Q: What does r2SCAN meta-GGA give for Ca2PdSn8 in P4/mmm, No. 123?
A: The permittivity at 633 nm (ε1) is -24 and the permittivity at 633 nm (ε2) is 23.

Task: estimate the r2SCAN meta-GGA result for YScMgAg in P4mm.
Answer: permittivity at 633 nm (ε1) -3.7 and permittivity at 633 nm (ε2) 14